First-principles data

orthorhombic GdCo<sub>2</sub>Ni<sub>2</sub>B [Cmm2]
functional: DFT-r2SCAN
remark: the magnetic order is undecided
net moment: 0.83 μB per atom